DFT results

v2-sregTM run on V₉Mo₂ (space group C2/m), zirconium replacing vanadium (Zr_V) (site 3 of 5), 11.1% Zr doping finished: electronic DOS in a window of about ±0.4 eV centered on the Fermi energy = 1.334 states/eV per atom
r²SCAN run on SrAl₃Si (space group I4mm), zinc replacing silicon (Zn_Si), 1-in-5 replacement finished: lattice parameter a = 4.435 angstrom, unit-cell parameter c = 10.75 angstrom, average distance from the impurity site to the 5 nearest atoms = 2.584 angstrom, relative change in mean atomic volume = -0.245 %